Computed values

When Na3Ca3P2Sb [P-62m, hexagonal] is calculated with GGA-PBEsol (remark: doubtful), the static εr is 26.